Computed values

Ga2AlPAs2 (Imm2); PBEsol; incompressibility: 75 GPa
KFeAs (P4/nmm); MACE-MPA-0 (machine-learned potential); incompressibility: 18 GPa
orthorhombic AlMgNO (Pca2₁); PBEsol; incompressibility: 153 GPa
tetragonal calcium magnesium phosphide (CaMgP) (I4/mmm); PBEsol; incompressibility: 59 GPa